Pd1 Se36 Sn17 (space group P-3m1) / r²SCAN+rVV10 / formation energy per atom -0.44 eV/atom
Cl16 Cu1 F16 K7 Sc8 (space group Fmm2) / DFT-r2SCAN / mean atomic volume 22.0 A^3/atom